Computed values

According to r2SCAN meta-GGA, monoclinic Cu₂NPZr₆ (C2/m) has an E_form of -0.80 eV/atom.
According to r2SCAN+D3(BJ), orthorhombic La₃O₆Sc (Amm2) has an E_form of -3.74 eV/atom.
According to SCAN, triclinic Bi₄O₁₁Ta₂ (P-1) (remark: doubtful: it includes the strain energy of another functional's geometry) has an E_form of -2.07 eV/atom.
At the r2SCAN meta-GGA level, tetragonal CaHf₄Zn₅ (P4/mmm) shows an E_form of -0.21 eV/atom.
At the PET-OMAD-S+D3(BJ) (machine-learned potential) level, Cs4MgAsP (R3m) shows an E_form of -0.38 eV/atom.
At the PET-OMat-S (machine-learned potential) level, tetragonal AlCr₄ (I4/m) shows an E_form of -0.06 eV/atom.
At the DFT-LDA level, orthorhombic BiSbSe₃ (Pmn2₁) (remark: doubtful: it includes the strain energy of another functional's geometry) shows an E_form of -0.28 eV/atom.
According to PBEsol+D3, Al3AsSb2 (I-4m2) (remark: doubtful: it includes the strain energy of another functional's geometry) has an E_form of -0.19 eV/atom.
When HfCl4 (P2/c) is measured, the formation enthalpy is -991.9 kJ/mol (298 K). According to DFT-LDA, HfCl4 (P2/c) (remark: doubtful: it includes the strain energy of another functional's geometry) has an E_form of -2.03 eV/atom.
At the BEEF-vdW level, orthorhombic SbScTe₃ (Pnma) (remark: doubtful: it includes the strain energy of another functional's geometry) shows an E_form of -0.65 eV/atom.
At the WC level, rhombohedral BaCuZn₂ (R-3m) shows an E_form of -0.13 eV/atom.
According to DFT (PBEsol), Ca4O3F2 (C2/m) has an E_form of -3.28 eV/atom.
According to DFT (PBEsol), Cu4Cd2Si2Te5S3 (P1) has an E_form of -0.23 eV/atom.
At the PET-MAD-S 1.6 (machine-learned potential) level, monoclinic Ge₃SSeTe (Cm) (remark: doubtful: it relaxed to a cell whose proportions differ from the given one's by over 8%) shows an E_form of -0.12 eV/atom.
At the SevenNet-l3i5 (machine-learned potential) level, BaCaCuO3 (C2/m) shows an E_form of -2.04 eV/atom.
According to SevenNet-0 (machine-learned potential), Rb2NbO3F (I4mm) has an E_form of -2.50 eV/atom.
At the SG4 level, cubic As₃BiGa₄ (P-43m) shows an E_form of -0.13 eV/atom.
According to SevenNet-0 (machine-learned potential), tetragonal Cu₂La₄O (I4/mmm) (remark: doubtful: it relaxed to a cell whose proportions differ from the given one's by over 8%) has an E_form of -0.84 eV/atom.
According to SevenNet-l3i5 (machine-learned potential), tetragonal FO₄Rb₃ (I4/mmm) has an E_form of -1.31 eV/atom.
At the r2SCAN+SOC level, tetragonal Hf₄MoPd₃ (P4/mmm) (remark: doubtful: it includes the strain energy of another functional's geometry) shows an E_form of -0.51 eV/atom.
At the r2SCAN meta-GGA level, tetragonal GeTiZr (I4/mmm) shows an E_form of -0.81 eV/atom.
At the MACE-MPA-0 (machine-learned potential) level, Mg4CuIn (C2/c) shows an E_form of -0.07 eV/atom.
At the r2SCAN meta-GGA level, tetragonal MgPd₂Zr (P4/mmm) shows an E_form of -0.67 eV/atom.
At the DFT (PBEsol) level, orthorhombic Co₂CuRu₃ (Amm2) shows an E_form of 0.19 eV/atom.
At the rev-vdW-DF2 level, HfSnS2Te2 (P2/m) shows an E_form of -0.70 eV/atom.
According to r2SCAN+D3(BJ), a sheet of LaHCl2 (R3m) (1 layer) has an E_form of -2.12 eV/atom.
According to PET-MAD-S 1.6 (machine-learned potential), tetragonal Ir₅Rh₄ (I4/mmm) has an E_form of -0.01 eV/atom.
According to r2SCAN meta-GGA, tetragonal LuO₄Ta (I4₁/a) has an E_form of -3.54 eV/atom.
At the SevenNet-l3i5 (machine-learned potential) level, tetragonal Pd₄Te (P-42₁c) shows an E_form of -0.18 eV/atom.
At the vdW-DF-cx level, monoclinic ordered HfZr₀.₇₅Ti₀.₂₅O (Cm) (remark: doubtful: it includes the strain energy of another functional's geometry) shows an E_form of -1.90 eV/atom.
According to r2SCAN meta-GGA, tetragonal C₂Hf₇N₅ (I4/mmm) has an E_form of -1.72 eV/atom.
At the WC level, hexagonal CrMoN₄W₂ (P-6m2) (remark: doubtful: it includes the strain energy of another functional's geometry) shows an E_form of -0.68 eV/atom.